Crystal	Symmetry	Case	Method	Calculated E_g [eV]
RuCo2Rh3Al6	Pmm2	-	GGA-PBEsol	0.0
K2CdSiTe4	-	(100) slab, about 13 Å thick, orientation given in the ordered crystal's axes, with selenium in place of the outermost tellurium	r2SCAN meta-GGA	1.9